GaN, Nᵢ-Nᵢ | r²SCAN (remark: at or just beyond a band edge in HSE06) | charge-state transition level (0/1-) referenced to the VBM: 2.61 eV
HfO₄Zr (Pc, no. 7), Y_Hf-W_Hf, atomically ordered alloy | HSE06 (remark: some electrons of W_Hf–Y_Hf(-4) may be the host's own) | charge-state transition level (2-/4-) referenced to the VBM: 5.09 eV | charge-state transition level (2-/4-) under the CBM: 0.50 eV
Al₃GaN₄ (P4̄3m, no. 215), Mg_Ga | HSE06 (remark: further charges may be stable) | charge-state transition level (0/1-) referenced to the VBM: 0.76 eV | charge-state transition level (0/1-) under the CBM: 3.87 eV
Bi₂O₂₁S₆ (P1̄, no. 2), Cuᵢ | r2SCAN+rVV10 with HSE06 band edges (remark: further charges may be stable) | charge-state transition level (3+/2+) referenced to the VBM: 0.08 eV | charge-state transition level (3+/2+) under the CBM: 5.94 eV | charge-state transition level (2+/1+) referenced to the VBM: 2.53 eV | charge-state transition level (2+/1+) under the CBM: 3.49 eV | charge-state transition level (1+/1-) referenced to the VBM: 3.50 eV | charge-state transition level (1+/1-) under the CBM: 2.52 eV